Calculated properties

tetragonal Ag4ScY5 in P4/mmm by r2SCAN meta-GGA -> mean atomic volume 25.1 Å3/atom
monoclinic NiZrSc3 in C2/m by r2SCAN meta-GGA -> mean atomic volume 20.7 Å3/atom
orthorhombic ZnSr2SbAs in Cmc2_1 by r2SCAN+rVV10 -> mean atomic volume 29.6 Å3/atom
tetragonal Pd5ZrAs in P4/mmm by r2SCAN meta-GGA -> mean atomic volume 16.4 Å3/atom
tetragonal Cu2PbCaF8 in I-4 by r2SCAN+U -> mean atomic volume 13.8 Å3/atom
Rb3Na3ZnF8 in R-3m by r2SCAN meta-GGA -> mean atomic volume 16.9 Å3/atom
monoclinic ZnCu2Sc8 in C2/m by r2SCAN meta-GGA -> mean atomic volume 20.9 Å3/atom
orthorhombic PtRbCsTe2 in Imm2 by r2SCAN+rVV10 -> mean atomic volume 36.1 Å3/atom
Zr5CoSb3 in P63/mcm by r2SCAN meta-GGA -> mean atomic volume 20.7 Å3/atom
tetragonal PdRhNi6 in P4/mmm by r2SCAN meta-GGA -> mean atomic volume 11.7 Å3/atom
tetragonal AuPt4Y2Ge3 in P-4m2 by r2SCAN meta-GGA -> mean atomic volume 18.6 Å3/atom
rhombohedral ZnCo3Sc2 in R-3m by r2SCAN meta-GGA -> mean atomic volume 14.5 Å3/atom
RbNiAsCl6 in P312 by r2SCAN+U+rVV10 -> mean atomic volume 28.2 Å3/atom
monoclinic PaMg2K3S6 in C2/m by r2SCAN meta-GGA -> mean atomic volume 24.0 Å3/atom
MnFePt2 in Cmmm by r2SCAN meta-GGA -> mean atomic volume 14.3 Å3/atom
orthorhombic BaTe3S6 in Cmc2_1 by r2SCAN+rVV10 -> mean atomic volume 27.2 Å3/atom
monoclinic Cd2CeI8 in C2/m by r2SCAN+rVV10 -> mean atomic volume 41.9 Å3/atom
ScTi2B6 in P6/mmm by r2SCAN meta-GGA -> mean atomic volume 9.0 Å3/atom
Ag2Sc2TiS6 in P-31m by r2SCAN meta-GGA -> mean atomic volume 19.6 Å3/atom
tetragonal Cu3Zr4 in I4/mmm by r2SCAN meta-GGA -> mean atomic volume 18.2 Å3/atom
Sr2ScO4 in I4/mmm by r2SCAN meta-GGA -> mean atomic volume 15.0 Å3/atom
orthorhombic GeOsS in Pmn2_1 by r2SCAN meta-GGA -> mean atomic volume 16.1 Å3/atom
tetragonal TaK2RbSe4 in I-42m by r2SCAN+rVV10 -> mean atomic volume 32.5 Å3/atom
orthorhombic AuNi2La6 in Immm by r2SCAN meta-GGA -> mean atomic volume 28.6 Å3/atom
orthorhombic InZn2Sr2 in Cmmm by r2SCAN meta-GGA -> mean atomic volume 28.1 Å3/atom
tetragonal V4Y3SrO16 in P-4m2 by r2SCAN meta-GGA -> mean atomic volume 13.8 Å3/atom
monoclinic Ni2Ba3Sb4 in C2/m by r2SCAN+rVV10 -> mean atomic volume 31.6 Å3/atom
cubic FeGdNaH6 in F-43m by r2SCAN meta-GGA -> mean atomic volume 8.9 Å3/atom
tetragonal AgCo4Ti5 in P4/mmm by r2SCAN meta-GGA -> mean atomic volume 14.1 Å3/atom
monoclinic ordered Cs0.5Rb0.5InCl2 in P2/m by r2SCAN+rVV10 -> mean atomic volume 34.9 Å3/atom
monoclinic Ba6Te3SeI2 in C2/m by r2SCAN+rVV10 -> mean atomic volume 41.2 Å3/atom
CsCoBr4 in I4122 by r2SCAN+U+rVV10 -> mean atomic volume 42.3 Å3/atom